First-principles data

Q: What does r2SCAN meta-GGA give for an O atom (bonded to 1 Ga and 3 Zn; to 1 Ga and 2 Zn without the defect; 3.69 Å from the defect) at an O vacancy (charge +2; the missing O was bonded to 1 Ga and 2 Zn; nearest metals Zn at 2.6 Å, Zn at 2.8 Å, Zn at 2.9 Å, Ga at 2.9 Å and Ga at 3.5 Å) in am-InGaZnO<sub>4</sub> (remark: not checked against measurements; a learned potential made the glass; without the cell's charged background, about 0.2 eV higher per unit of positive charge; with the core hole its sign may differ)?
A: The initial-state O 1s core-level binding energy shift relative to the O average in the defect-free film is 0.60 eV and the initial-state ΔBE(O 1s) vs. the same atom without the defect is 0.23 eV.